Computed values

DFT-r2SCAN predicts that Sn3Zr5N (space group P63/mcm) has a ħΩ_p of 2.5 eV, an rms electron speed at EF of 0.30 ×10⁶ m/s, a spin-summed density of states at the Fermi energy of 0.51 per eV per atom, an electron-phonon coupling strength of 0.44, a transport EPC parameter of 0.45 and a λtr-weighted median phonon energy of 14 meV.
DFT-PBEsol gives AlNiGd (space group P-62m) a Drude plasma energy ħω_p in the majority-spin channel of 2.5 eV, a majority-spin electronic density of states N_↑(EF) of 0.40 per eV per atom, an EPC constant λ (majority spin) of 0.53, a transport EPC parameter in the majority spin channel of 0.54, a spin-resolved plasma frequency (minority channel) of 2.1 eV and a minority-spin density of states at the Fermi level of 0.40 per eV per atom.
PBEsol+SOC predicts that AlPtHf (space group P-62m) has a plasma energy ħω_p along a of 1.4 eV and a plasma energy along the c axis of 4.7 eV.
DFT-r2SCAN predicts that Nb3Te2 (space group I4/mmm) has a plasma energy ħω_p along a of 4.9 eV and a plasma energy along the c axis of 1.2 eV.
DFT-r2SCAN gives ScSn2 (space group I41/amd) a ħΩ_p of 4.3 eV, an rms electron speed at EF of 0.56 ×10⁶ m/s, an Allen–Dynes logarithmically averaged phonon energy of 13 meV, an Allen–Dynes root-mean-square phonon frequency ω2 of 16 meV, an electron-phonon coupling constant λ times mean square phonon energy of 130 meV² and a median phonon energy weighted by α²F(ω)/ω of 13 meV.
DFT-r2SCAN gives GaZn3Ca2 (space group Cm) a ħΩ_p of 4.2 eV, an rms electron speed at EF of 0.62 ×10⁶ m/s, an Allen–Dynes logarithmically averaged phonon energy of 13 meV, an Allen–Dynes root-mean-square phonon frequency ω2 of 15 meV, an electron-phonon coupling constant λ times mean square phonon energy of 76 meV² and a median phonon energy weighted by α²F(ω)/ω of 13 meV.
DFT-r2SCAN gives HoNi2Si2 (space group I4/mmm) a ħΩ_p of 5.1 eV, an rms electron speed at EF of 0.47 ×10⁶ m/s, a spin-summed density of states at the Fermi energy of 0.68 per eV per atom, an electron-phonon coupling strength of 0.43, a transport EPC parameter of 0.49 and a λtr-weighted median phonon energy of 18 meV.
PBEsol+SOC predicts that WTa (space group Cmmm) has a plasma energy ħω_p along a of 7.7 eV, a Drude plasma frequency along b of 7.8 eV and a plasma energy along the c axis of 7.5 eV.
DFT-r2SCAN gives AgPdSrBa (space group Amm2) a ħΩ_p of 3.5 eV, an rms electron speed at EF of 0.58 ×10⁶ m/s, an Allen–Dynes logarithmically averaged phonon energy of 7.9 meV, an Allen–Dynes root-mean-square phonon frequency ω2 of 9.0 meV, an electron-phonon coupling constant λ times mean square phonon energy of 15 meV² and a median phonon energy weighted by α²F(ω)/ω of 7.8 meV.
DFT-r2SCAN gives L12-ordered AgCu3 a ħΩ_p of 8.5 eV, an rms electron speed at EF of 1.14 ×10⁶ m/s, a spin-summed density of states at the Fermi energy of 0.28 per eV per atom, an electron-phonon coupling strength of 0.16, a transport EPC parameter of 0.16 and a λtr-weighted median phonon energy of 14 meV.
DFT-r2SCAN gives TlPdTb (space group P-62m) a plasma energy ħω_p along a of 2.7 eV and a plasma energy along the c axis of 4.9 eV.
DFT-r2SCAN predicts that Ga2Sr2BaGe2 (space group Immm) has a ħΩ_p of 2.3 eV, an rms electron speed at EF of 0.48 ×10⁶ m/s, a spin-summed density of states at the Fermi energy of 0.27 per eV per atom, an electron-phonon coupling strength of 0.42, a transport EPC parameter of 0.44 and a λtr-weighted median phonon energy of 9.5 meV.
DFT-r2SCAN predicts that zeta-Ti4N3 has a ħΩ_p of 3.6 eV, an rms electron speed at EF of 0.34 ×10⁶ m/s, an Allen–Dynes logarithmically averaged phonon energy of 35 meV, an Allen–Dynes root-mean-square phonon frequency ω2 of 43 meV, an electron-phonon coupling constant λ times mean square phonon energy of 950 meV² and a median phonon energy weighted by α²F(ω)/ω of 32 meV.
DFT-r2SCAN gives InPd5Se (space group P4/mmm) a ħΩ_p of 3.4 eV, an rms electron speed at EF of 0.38 ×10⁶ m/s, an Allen–Dynes logarithmically averaged phonon energy of 12 meV, an Allen–Dynes root-mean-square phonon frequency ω2 of 14 meV, an electron-phonon coupling constant λ times mean square phonon energy of 72 meV² and a median phonon energy weighted by α²F(ω)/ω of 12 meV.
PBEsol+SOC gives Pt5Mg2B (space group I4mm) a ħΩ_p of 3.8 eV, an rms electron speed at EF of 0.47 ×10⁶ m/s, a spin-summed density of states at the Fermi energy of 0.40 per eV per atom, an electron-phonon coupling strength of 0.21, a transport EPC parameter of 0.23 and a λtr-weighted median phonon energy of 11 meV.
DFT-r2SCAN gives IrGe (space group Pnma) a ħΩ_p of 5.1 eV, an rms electron speed at EF of 0.55 ×10⁶ m/s, an Allen–Dynes logarithmically averaged phonon energy of 9.7 meV, an Allen–Dynes root-mean-square phonon frequency ω2 of 14 meV, an electron-phonon coupling constant λ times mean square phonon energy of 160 meV² and a median phonon energy weighted by α²F(ω)/ω of 8.9 meV.